Simulation summary

crystal, symmetry, functional, result
LaPdSb, P63mc, r²SCAN+rVV10, crystallographic density Dx 8.09 g/cc; energy above the convex hull of competing phases -96 meV/atom; energy of cohesion 5.09 eV/atom; density of states at the Fermi energy 0.13 per eV per atom
SrLaO₂Cl, Cmcm, r²SCAN+D3, crystallographic density Dx 4.58 g/cc
Ba₅H₂Se₃F₁₀, P1, r²SCAN+rVV10, crystallographic density Dx 5.10 g/cc; energy above the convex hull of competing phases 27 meV/atom; energy of cohesion 4.78 eV/atom
PtThF₆, I4₁/a, r²SCAN+rVV10, crystallographic density Dx 7.28 g/cc; energy above the convex hull of competing phases 178 meV/atom; energy of cohesion 5.29 eV/atom